Computed values

* SrAuBi (P6₃mc, No. 186), neutral Au vacancy, 24-atom cell, from the pure elements: DFT (PBEsol) (remark: doubtful) defect formation enthalpy ΔH_f 0.71 eV
* Sr₆SeTe₅ (C2/m, No. 12), I substituting for Te (site 1 of 3), 1 in 15: r2SCAN+D3(BJ) (remark: doubtful) energy of substitution 0.58 eV
* NbPd, (100) film, about 9 Å thick (on the ordered crystal's own axes): optB88-vdW N(E) within ~0.2 eV of E_F 1.044 states/eV per atom
* Ta₇Nb (I4/mmm, No. 139), (100) surface, 9.3 Å film: DFT-LDA work function Φ 4.55 eV
* Ca₂IrSn₈ (P4/mmm, No. 123): mBEEF N(E) within ~0.4 eV of E_F 0.380 states/eV per atom
* Ta3WSe8 (Cm), sheet, 1 layer: r2SCAN+D3(BJ) average nearest-neighbour interatomic distance 2.563 Å, distance between the outermost atomic planes 3.388 Å, lattice constant a 3.418 Å, length of lattice vector b 11.85 Å
* TiV₂C (Cmcm, No. 63): r2SCAN meta-GGA lattice constant a 3.072 Å, length of lattice vector b 8.731 Å, cell parameter along the c axis 6.856 Å, ρ 5.842 g/cm^3, average nearest-neighbour interatomic distance 2.220 Å, closest atom–atom distance 2.160 Å
* AgGa₃As₂Se₂ (P-4m2, No. 115), Hg substituting for Ag, 1 in 4: DFT (PBEsol) energy of substitution 0.40 eV
* AlB2-type YB2 (P6/mmm), Ta substituting for Y, 1 in 8: r2SCAN+D3(BJ)-ATM+SOC N(E) within ~0.4 eV of E_F 0.238 states/eV per atom
* Ba3LaO4 (I4/mmm), (100) surface, 10.7 Å film: HSE06 hybrid DFT N(E) within ~0.2 eV of E_F 0.354 states/eV per atom
* In8N3Sb5 (Cm), neutral In vacancy (site 1 of 8), 48-atom cell: HSE06 hybrid DFT N(E) within ~0.4 eV of E_F 0.219 states/eV per atom
* Ag₈Al (I4/mmm, No. 139): HSE06 hybrid DFT ΔH_f -0.03 eV per atom
* Mg₇Sb (P-6m2, No. 187), neutral Mg vacancy (site 3 of 3), 48-atom cell, Mg-rich: r2SCAN+D3(BJ) (remark: doubtful: it includes the strain energy of another functional's geometry) defect formation enthalpy ΔH_f 0.73 eV
* Li₂TeI₆ (R-3, No. 148): r2SCAN+rVV10+SOC ΔH_f -0.96 eV per atom
* Rb₄I₇Cl (Amm2, No. 38): DFT (PBEsol) ΔH_f -1.22 eV per atom
* BaCaRh₆Ge₄ (P6/mmm, No. 191): DFT (PBEsol) (remark: doubtful) N(E) within ~0.4 eV of E_F 0.430 states/eV per atom